Simulation summary

## CuTiO₃ (space group Cc, no. 9)
r²SCAN+U results
largest site-resolved magnetic moment: 0.70 Bohr magnetons
μ0M: 0.00 T
min(E_non-FM) − EFM: -8 meV per magnetic atom

## Rb2MnZr3O2F12 (space group Imm2)
r²SCAN+U+rVV10 results
remark: the magnetic order is undecided
largest site-resolved magnetic moment: 4.23 Bohr magnetons
μ0M: 0.00 T
min(E_non-FM) − EFM: 0.0 meV per magnetic atom